Calculated properties

## lead silicide (Pb2Si) (space group Fm-3m, #225)
WC results
remark: doubtful
DOS within ~0.4 eV of E_F: 0.477 states/eV per atom

## B11 AuTi, Pb_Ti defect, 1 in 16
GGA-PBEsol results
DOS within ~0.4 eV of E_F: 0.616 states/eV per atom

## Ca2NiCuSn4 intermetallic (space group Amm2, #38)
GGA-PBEsol results
V/N: 22.9 Å³ per atom

## Fe7GaAl4 intermetallic (space group P-3m1, #164), (10-10) surface plane, 3.5 Å film
GGA-PBEsol results
DOS within ~0.2 eV of E_F: 0.853 states/eV per atom
spin polarisation near the Fermi level: -19.43 %
largest on-site spin moment: 2.490 μB

## Rb3PoH (space group R-3m, #166), neutral Rb_i defect, 35-atom cell, from the pure elements
r2SCAN+D3(BJ)-ATM results
remark: doubtful: it includes the strain energy of another functional's geometry
defect formation energy: 2.33 eV

## barium rhodium palladium antimonide (BaRhPdSb2) (space group P4/nmm, #129), (1 0 0) surface plane, 7.0 Å film
PBEsol+DMFT results
maximum long-time d-shell magnetic moment in the paramagnetic phase: 0.081 μB
largest instantaneous d-shell magnetic moment: 1.159 μB
mass enhancement factor: 1.051

## niobium vanadium nitride (Nb3VN4) (space group P3m1, #156)
r²SCAN results
calculated energy band gap: 0.00 eV

## calcium iridium oxide (Ca5Ir3O12) (space group P-62m, #189), Mn_Ir defect, 1 in 6
r²SCAN results
remark: doubtful: the cells may be in different spin or electronic states, so their differences needn't come from the stated change
ΔE_sub: -4.19 eV

## lithium cobalt oxide (Li6CoO4) (space group P42/nmc, #137), As_O defect, 1 in 16
DD-RSH-CAM results
remark: doubtful
calculated largest energy gap near the Fermi level: 2.437 eV

## Ta2Pd4Hg3 (space group C2/m)
GGA-PBEsol results
DOS within ~0.4 eV of E_F: 0.633 states/eV per atom

## lanthanum manganese gallium selenide (La3MnGaSe7) (space group P63, #173), Te_Se defect (site 2 of 3), 1 in 28
SOGGA results
remark: not the ground state; doubtful: it includes the strain energy of another functional's geometry
ΔE_sub: 0.80 eV

## Al2Ga3P4Sb (space group Imm2, #44), (0 1 0) surface plane, 7.9 Å film
HSE results
conduction band minimum below the vacuum level: 3.99 eV

## WPd12Sn3 intermetallic (space group P4/mmm, #123)
AM05 results
DOS within ~0.4 eV of E_F: 0.522 states/eV per atom

## CaMgCu intermetallic (space group P31m, #157), neutral Ca_i defect, 27-atom cell
GGA-PBEsol results
DOS within ~0.4 eV of E_F: 0.600 states/eV per atom

## MnAu4Al2 intermetallic (space group I4/mmm, #139)
HSE12s results
DOS within ~0.4 eV of E_F: 0.285 states/eV per atom
largest on-site spin moment: 4.460 μB

## AlSCl (space group P3m1, #156), ultrathin sheet, 2 layers
LDA results
remark: doubtful
ionization energy: 7.85 eV

## strontium orthosilicate (space group Fddd, #70), (0 0 1) surface plane, 16.1 Å film
r²SCAN results
conduction band minimum below the vacuum level: 1.89 eV

## ordered Ge0.5Si0.5O2 (space group Cmmm, #65)
MGGAC results
calculated largest energy gap near the Fermi level: 4.630 eV
calculated ε(lowest unoccupied) − ε(highest occupied): 4.630 eV

## HfZr3Pd2 (space group P4mm)
PET-MAD-S 1.6 (machine-learned potential) results
V/N: 19.9 Å³ per atom

## Cd6SSe4Te (space group Cm, #8), neutral H_i defect, 36-atom cell
HSE results
calculated largest energy gap near the Fermi level: 1.137 eV
calculated ε(lowest unoccupied) − ε(highest occupied): 0.000 eV

## nickel gold telluride (Ni3Au3Te8) (space group R-3m, #166), As_Au defect (4-fold site), 1 in 6
GGA-PBEsol results
ΔE_sub: 0.60 eV

## PtCoCu2Al4 intermetallic (space group I4/mmm, #139)
GGA-PBEsol results
formation energy: -0.50 eV/atom

## KRuO3 (space group P21/c), (010) surface, 8.2 Å film
PBEsol+DMFT results
maximum long-time d-shell magnetic moment in the paramagnetic phase: 0.694 μB
largest instantaneous d-shell magnetic moment: 1.575 μB

## WFeIr2 (space group I4/mmm), (100) surface, 3.8 Å film
LDA+SOC results
magnetic moment per atom: 0.56 Bohr magnetons per atom